Relaxed structures from a DFT study of a Si dangling bond (backed by two Si and one O) near the interface of Al2O3 on Si(001)

They can include metastable forms and reference structures, such as a clean host or a free molecule. Learned potentials proposed many of the starting structures, and made any amorphous part.

A reaction's end (Al54FH4O93Si104, net moment 1 μB), relaxed in HSE06:
256
Lattice="10.8885 0 0 0 10.8885 0 0.0498 0.3116 31.9149" pbc="T T T"
O 1.448 4.229 0.132
O 4.006 7.094 0.15
Si 8.352 2.593 0.541
Si 5.088 5.928 0.543
Si 6.032 10.278 0.471
Si 0.219 5.29 0.556
Si 10.673 0.462 0.674
Si 3.015 8.255 0.747
Si 7.781 8.674 0.654
H 5.569 1.689 0.768
Si 2.552 3.201 0.783
Si 6.739 1.404 1.756
Si 1.356 6.967 1.836
Si 9.544 4.162 1.898
Si 6.79 6.949 1.876
Si 9.474 9.715 1.892
Si 1.407 1.537 1.984
Si 4.119 4.356 2.028
Si 4.314 9.672 2.016
Si 2.848 0.167 3.248
Si 5.523 2.886 3.246
Si 8.196 5.582 3.2
Si 0.018 8.339 3.195
Si 8.145 0.143 3.328
Si 10.877 2.858 3.341
Si 2.688 5.668 3.331
Si 5.53 8.262 3.392
Si 4.142 1.557 4.631
Si 6.86 4.245 4.618
Si 9.545 6.973 4.577
Si 1.417 9.688 4.565
Si 9.523 1.501 4.676
Si 1.365 4.252 4.66
Si 4.089 6.964 4.694
Si 6.858 9.652 4.717
Si 0.052 0.14 5.961
Si 5.477 0.171 6.007
Si 2.751 2.888 5.989
Si 8.192 2.894 6.013
Si 0.009 5.627 5.985
Si 5.479 5.586 5.987
Si 2.739 8.349 5.998
Si 8.233 8.3 6.024
Si 1.392 1.51 7.342
Si 4.122 4.236 7.343
Si 9.602 9.68 7.346
Si 6.842 1.525 7.372
Si 9.558 4.256 7.359
Si 6.838 6.946 7.358
Si 1.391 6.975 7.353
Si 4.104 9.695 7.359
Si 2.742 0.153 8.715
Si 8.233 0.154 8.7
Si 0.029 2.874 8.702
Si 5.47 2.892 8.71
Si 2.771 5.604 8.693
Si 8.201 5.602 8.723
Si 0.049 8.337 8.718
Si 5.477 8.324 8.704
Si 4.112 1.519 10.043
Si 1.402 4.24 10.04
Si 6.866 9.679 10.049
Si 9.567 1.515 10.096
Si 6.843 4.238 10.074
Si 4.131 6.951 10.075
Si 9.563 6.991 10.057
Si 1.39 9.685 10.1
Si 5.519 0.189 11.368
Si 2.742 2.857 11.394
Si 8.173 2.867 11.443
Si 0.043 5.624 11.372
Si 5.532 5.622 11.446
Si 2.758 8.304 11.426
Si 8.209 8.329 11.443
Si 0.027 0.149 11.479
Si 4.161 4.186 12.696
Si 9.539 4.3 12.706
Si 4.184 9.695 12.673
Si 1.403 1.527 12.815
Si 6.827 1.494 12.838
Si 1.38 6.941 12.784
Si 6.903 6.972 12.857
Si 9.521 9.689 12.853
Si 2.821 5.527 14.008
Si 10.839 2.949 14.055
Si 5.528 8.428 14.101
Si 2.859 11 14.06
Si 5.449 2.873 14.167
Si 8.276 5.579 14.225
Si 10.878 8.283 14.165
Si 8.149 0.155 14.27
Si 4.154 6.974 15.26
Si 1.438 4.198 15.358
Si 1.443 9.677 15.36
Si 9.498 1.663 15.514
Si 6.834 4.202 15.532
Si 4.102 1.482 15.555
Si 9.599 6.948 15.681
Si 6.769 9.691 15.709
Si 0.467 0.613 16.395
Si 2.156 2.291 16.558
Si 5.698 5.911 16.642
Si 2.675 8.138 16.611
Si 0.519 5.81 16.756
Si 7.957 2.732 17.037
Si 7.978 8.11 17.019
Si 5.601 0.441 17.083
O 1.569 7.024 17.142
O 6.854 6.921 17.274
O 6.973 1.387 17.498
H 0.156 0.325 17.824
H 4.923 5.36 17.769
O 3.592 8.711 17.795
O 2.178 2.359 18.22
O 0.442 5.046 18.203
O 8.523 8.762 18.384
O 8.288 3.348 18.466
O 5.202 0.383 18.717
Al 1.065 3.626 19.245
Al 1.613 0.854 19.279
O 1.488 10.034 19.281
Al 7.03 0.89 19.399
Al 3.732 8.264 19.452
O 8.787 0.608 19.6
O 2.501 4.667 19.603
O 5.429 7.606 19.616
O 0.348 2.051 19.684
O 5.408 4.701 19.824
Al 1.162 6.044 19.752
O 7.919 5.609 19.859
Al 8.649 9.634 19.925
Al 6.258 6.148 20.05
O 2.246 7.474 19.995
Al 7.641 3.772 20.14
O 10.692 7.201 20.092
O 6.585 2.297 20.306
Al 0.856 8.779 20.35
O 6.912 10.165 20.3
Al 4.449 0.215 20.4
O 2.904 1.055 20.491
Al 9.836 1.596 20.626
Al 3.904 4.423 20.583
O 0.279 4.672 20.57
Al 9.121 6.629 20.698
O 4.29 9.409 20.68
O 10.169 9.621 20.804
Al 6.027 8.723 20.958
O 8.078 8.105 21.075
O 9.072 3.126 21.154
O 4.141 3.027 21.63
O 6.121 6.599 21.795
O 5.237 0.729 21.91
O 10.614 0.923 22.04
O 6.937 4.049 22.049
O 3.416 5.487 22.015
Al 2.822 1.895 22.052
Al 5.86 2.495 22.058
Al 10.442 4.436 22.14
O 1.378 9.197 22.107
O 9.091 5.688 22.225
O 1.543 3.107 22.382
Al 10.648 10.027 22.513
O 6.222 9.135 22.724
Al 4.665 6.459 22.756
O 7.37 1.666 22.901
Al 8.209 8.438 22.879
Al 6.673 10.927 22.902
Al 8.333 3.115 22.959
Al 2.181 4.636 22.983
O 0.727 5.597 23.049
Al 7.229 5.569 23.093
O 3.99 7.961 23.246
O 9.999 8.296 23.174
O 8.354 10.21 23.247
O 2.176 0.875 23.315
O 10.079 3.163 23.428
Al 2.431 8.756 23.4
Al 0.441 1.804 23.497
Al 10.91 6.985 23.937
O 5.297 2.726 23.965
O 5.495 5.56 23.988
O 7.662 7.143 23.95
O 10.759 10.806 24.239
O 7.969 4.346 24.298
Al 4.984 9.171 24.264
O 2.991 4.143 24.45
O 5.731 10.82 24.483
O 1.473 7.828 24.565
Al 4.76 4.197 24.707
O 3.201 9.742 24.712
Al 9.144 10.468 24.829
Al 2.143 0.427 25.072
Al 5.081 1.414 25.08
O 1.053 2.046 25.283
O 10.277 6.143 25.349
Al 8.885 5.061 25.581
Al 7.407 7.676 25.638
O 5.716 8.283 25.628
O 3.449 1.554 25.664
O 8.569 9.032 25.689
Al 2.349 3.12 25.849
O 8.545 0.584 26.174
Al 2.013 8.432 26.186
O 7.742 6.099 26.434
O 1.455 10.214 26.443
O 4.521 4.334 26.481
O 5.871 1.991 26.565
O 1.864 4.858 26.633
O 3.479 7.42 26.737
O 9.882 4.219 26.797
Al 0.286 5.741 26.913
Al 3.432 5.692 27.061
Al 7.357 1.355 27.172
O 0.811 7.512 27.17
Al 8.242 9.751 27.344
Al 5.198 8.103 27.399
O 2.801 2.857 27.72
Al 4.751 2.855 27.693
O 7.253 8.287 27.653
Al 0.434 10.859 27.753
O 9.952 9.724 27.935
Al 9.674 2.975 27.976
O 7.963 2.649 28.147
Al 7.626 6.594 28.158
O 7.069 10.876 28.216
O 10.606 1.512 28.32
O 5.662 6.539 28.253
O 4.69 9.421 28.348
O 9.438 6.907 28.542
Al 10.654 8.137 28.466
O 0.504 5.244 28.677
O 4.463 1.345 28.81
Al 1.908 4.206 28.754
O 3.336 5.272 28.831
Al 2.735 1.567 28.992
O 5.626 3.783 28.953
O 1.816 10.971 28.952
Al 5.468 10.728 29.11
O 7.97 5.236 29.278
Al 5.013 5.397 29.418
Al 7.312 3.643 29.509
Al 9.819 5.416 29.615
O 9.886 3.514 29.66
O 1.612 2.737 29.821
O 0.577 8.618 29.855
Al 10.852 2.09 30.149
Al 1.406 9.965 30.384
O 5.739 10.79 30.831
O 0.393 0.459 31.033
O 5.51 5.59 31.039
O 7.56 3.193 31.134
O 10.309 5.987 31.175
H 8.284 8.578 31.208
F 3.481 2.854 31.51
O 2.585 9.618 31.543
O 9.776 2.006 31.891
